r2SCAN meta-GGA predicts that the 193Ir Mössbauer spectrum of La8IrGa2 in C2/m has a Mössbauer quadrupole splitting of iridium of -1.54 mm/s, an Ir-site Vzz of -9.98 ×10²¹ V/m² and an iridium electric field gradient (EFG) asymmetry parameter of 0.03.

HSE06 hybrid DFT predicts that Cs3Ag2ScF9 in P-3m1, No. 164 has a calculated Eg of 0.28 eV.

r2SCAN+U gives Mg2ScWO6 in P1, No. 1 a root-mean-square displacement of Mg along one axis at 298 K of 0.073 angstrom, a root-mean-square displacement of Sc along one axis at 298 K of 0.063 angstrom, a root-mean-square displacement of W along one axis at 298 K of 0.054 angstrom and a root-mean-square displacement of O along one axis at 298 K of 0.073 angstrom.

HSE06 + spin-orbit coupling gives Ca2MgAs2 in Cmc21 a Sc (undoped, 900 K) of 76 μV/K.